Simulation summary

Task: estimate the r²SCAN result for interstitial C at the Σ5 (310)[001] symmetric tilt grain boundary in fcc Cu (one C atom per 0.20 nm² of boundary, pulled along its normal at 0 K with the lateral lattice held, 40-site bicrystal 3.6 Å across at its narrowest with boundaries 12 Å apart, strain counted from the clean bicrystal's length, tension positive).
Answer: σ_n at ε = 0% -3.1 GPa, σ_n at ε = 3% 2.5 GPa, σ_n at ε = 6% 7.2 GPa, σ_n at ε = 9% 11.0 GPa, σ_n at ε = 12% 12.6 GPa and σ_n at ε = 15% 14.7 GPa